Computed values

NaBaFe2F9 [P21/c] was studied in r2SCAN+U, where its electrons per atom (filled shells, Ba 5p) equals 6.0, its band centre from the valence band top (filled shells, Ba 5p) equals -8.86 eV, its electrons per atom (filled shells, Fe 3d) equals 5.5, its band centre from the valence band top (filled shells, Fe 3d) equals -4.93 eV, its electrons per atom (filled shells, F 2p) equals 5.7 and its band centre from the valence band top (filled shells, F 2p) equals -2.06 eV.
Within r2SCAN+rVV10, Fr2Se2O5 [Cm] is found to have an energy above hull of 0.0 meV/atom, a density of 5.73 g/cm³ and a formation energy with spin-orbit coupling of -1.351 eV/atom.